Computed values

PET-MAD-S 1.6 (machine-learned potential) run on CNZr₃ [R-3], +0.8% [0001] uniaxial strain finished: energy relative to the unstrained cell = 0.737 meV/atom, uniaxial stress, positive in tension = 2.022 GPa
MACE-MPA-0 (machine-learned potential) run on PtNiAl₂ intermetallic [P2₁], +0.8% equibiaxial strain in (010) finished: volume = 14 Å³ per atom
mBJ run on BH₄Na [P4₂/nmc] finished: computed band gap = 9.1 eV
PW91 run on ordered Cd₀.₅Mg₀.₅Te [P3m1] finished: volume = 36 Å³ per atom
r²SCAN run on ordered In₀.₇₅Ga₀.₂₅N [P3m1] finished: computed smallest direct gap = 0.305 eV
rigid-ion Morse (force field) run on MgZnSi2O6 [R3] finished: lowest optical phonon at the zone centre (negative if imaginary) = 172.6 cm⁻¹
MACE-MPA-0 (machine-learned potential) run on LiCuSn intermetallic [P6₃/mmc] finished: formation energy = -0.2 eV per atom
MACE-MPA-0 (machine-learned potential) run on hafnium titanium niobium nitride HfTiNb₂N₄ [P2/m], -0.75% equibiaxial strain in (001) finished: energy relative to the unstrained cell = 1.309 meV/atom, mean in-plane stress, positive in tension = -2.656 GPa